(10-10)-oriented NbCu2 surface in P6_3/mmc, #194, 4.2 Å thick film by HSE06 (remark: doubtful: it includes the strain energy of another functional's geometry) → γ_surf 1.67 J/m²
(100)-oriented Cs2AuH5 surface in I4mm, #107, 6.2 Å thick film by SevenNet-l3i5 (machine-learned potential) → γ_surf 0.14 J/m²
(11-20)-oriented Ti3Ru4Zn surface in R-3m, #166, 6.4 Å thick film by PBEsol → γ_surf 2.61 J/m²
(0001)-oriented EuCd2Sb2 surface in P-3m1, #164, 22.3 Å thick film by HSE06 (remark: doubtful: it includes the strain energy of another functional's geometry) → γ_surf 0.36 J/m²